| Compound | Space group | System | Method | Remark | Result |
|---|---|---|---|---|---|
| Mo3SnS7Te | P3m1 | -0.5% uniaxial strain along [1-100] | r2SCAN+D3(BJ) | - | lattice constant a 3.306 Å; cell length c 24.98 Å; ρ 5.310 g/cm3; average nearest-neighbor distance 2.472 Å; shortest center-to-vertex distance in the Te coordination polyhedron 2.700 Å; largest Te–ligand distance in the first coordination shell 2.704 Å |
| CuGa₃As₂Se₂ | P-4m2 | under 3 GPa pressure | HSE06 | - | ΔV/V -3.917 % |
| In₂SnS | I-42d | - | r²SCAN | - | highest phonon frequency at q = 0 for the cell used in the calculation 224.1 1/cm |
| LiBSnO₄ | I-4 | - | r²SCAN | - | E_form -2.2 eV/atom |
| Cu₂CdSiSe₂Te₂ | C2 | - | PET-MAD-S 1.6 (machine-learned potential) | - | bulk modulus 57 GPa |
| ZnCN₂ | R-3m | under biaxial strain of -1.6% in the (11-20) plane | GGA-PBEsol | - | cell length c 13.77 Å; ρ 4.239 g/cm3; average nearest-neighbor distance 1.451 Å; shortest center-to-vertex distance in the C coordination polyhedron 1.230 Å; largest C–ligand distance in the first coordination shell 1.230 Å; lattice strain Δd/d0 of the (11-20) planes 1.742 % |
| NbMo2Si6 | C222 | +1% biaxial strain in the (001) plane | HSE06 | - | V/N 14 Å3/atom |
| Lu₂PdAg | P4/mmm | under uniaxial strain of +1% in the [110] direction | r²SCAN | - | lowest zone-center optical phonon frequency (negative if imaginary) 65.17 1/cm |
| Ir₃S₈ | R-3 | - | GGA-PBEsol | - | E_form -0.4 eV/atom |
| ordered HgSi₀.₅Ge₀.₅Se | Pc | - | HSE06 | - | calculated bandgap energy 0.0 eV |
| Li₂AlBSe₄ | I-4 | - | r²SCAN | - | mh* (harmonic average over directions) 0.479 m₀ |
| CaSn2S3 | P-3m1 | - | HSE06 | - | calculated bandgap energy 0.9 eV |
| CaAg₅ | P6/mmm | - | r²SCAN | - | phonon-limited basal-plane resistivity at room temperature 9.519 μΩ-cm; c-axis electron-phonon resistivity at room temperature 4.481 μΩ-cm; e-ph coupling constant 0.300; electron mean free path at room temperature 16.25 nm |
| ZnAl₂SeTe₃ | P1 | - | LDA | doubtful: it includes the strain energy of another functional's geometry | E_form -0.5 eV/atom |
| VMo₅ | Cmmm | - | r²SCAN | - | lattice constant a 4.419 Å; cell length b 9.374 Å; cell length c 4.409 Å; ρ 9.651 g/cm3; average nearest-neighbor distance 2.698 Å |
| Mg₂PbSnS₄ | P2/m | - | r²SCAN | - | V/N 22 Å3/atom |
| Ba3SrTaNbO9 | P3m1 | - | r²SCAN | - | mh* (harmonic average over directions) 1.863 m₀; highest phonon frequency at q = 0 for the cell used in the calculation 834.9 1/cm |
| Al₂C | P-3m1 | - | BEEF-vdW | without LO-TO splitting | highest-frequency Γ mode without LO–TO splitting 590 1/cm |
| Si | Ia-3 | under biaxial strain of +1% in the (111) plane | r²SCAN | - | E_strained − E_unstrained 2.427 meV atom⁻¹; average in-plane stress (tensile positive) 2.101 GPa |
| BaPdInSn2 | I4mm | - | GGA-PBEsol | - | E_form -0.7 eV/atom |
| YRhBC | P4/nmm | - | GGA-PBEsol | - | bulk modulus 183 GPa |
| ordered Sr₀.₅Ca₀.₅LaPd₂As₂ | C2/m | - | r²SCAN | - | D(E) averaged from about 0.4 eV below to about 0.4 eV above EF 0.305 states/eV per atom; highest phonon frequency at q = 0 for the cell used in the calculation 224.3 1/cm; energy of mixing ΔE_mix (reference states: SrLaPd₂As₂ and CaLaPd₂As₂, both in space group P-3m1) 5.062 meV atom⁻¹ |
| AlVO₄ | P2/c | - | HSE06 | - | E_form -2.7 eV/atom |
| MgTaIrZn | F-43m | - | HSE06 | - | bulk modulus 179 GPa |
| Sn₃Si₅GeC₃ | Cm | - | r²SCAN | - | V/N 18 Å3/atom |
| Ni₂PtAg₃Bi₆ | R-3 | - | HSE06 | - | V/N 23 Å3/atom |
| SrZn₂InGa | I4mm | - | r²SCAN | - | D(E) averaged from about 0.2 eV below to about 0.2 eV above EF 0.320 states/eV per atom; unscreened plasma energy averaged over polarisation directions 5.784 eV; ωp (basal plane) 5.536 eV; c-axis Drude plasma frequency 6.250 eV; (ρλ)_avg over directions 14.19 10⁻¹⁶ Ω m²; ρλ figure of merit for basal-plane transport 14.79 10⁻¹⁶ Ω m² |
| GaAl₂BP₄ | R3m | under biaxial strain of -2.4% in the (0001) plane | r²SCAN | - | E_strained − E_unstrained 14.39 meV atom⁻¹; average in-plane stress (tensile positive) -5.437 GPa |
| KLiMgTe₂ | P3m1 | - | LAK | - | mh* (harmonic average over directions) 0.742 m₀ |
| ordered LiTlS₀.₅Te₁.₅ | C2 | under biaxial strain of +0.5% in the (001) plane | r²SCAN | - | V/N 32 Å3/atom |
| Sr₂Mg₃AsP₇ | Cm | - | r²SCAN | - | mh* (harmonic average over directions) 0.630 m₀; highest phonon frequency at q = 0 for the cell used in the calculation 492.0 1/cm; energy of mixing ΔE_mix (reference states: Sr₅AsP₇ and Mg₅AsP₇, both in space group Cm) 18.98 meV atom⁻¹ |
| ordered Cs₀.₅K₀.₅HI₂ | I422 | - | vdW-DF-cx | - | Debye characteristic temperature from elastic data 91.69 K |